crystal, symmetry, case, functional, theoretical largest E_g near the Fermi energy [eV]
YCuSe2, P3m1, "neutral Se vacancy (4-fold site), 36-atom cell", DD-RSH-CAM, 2.201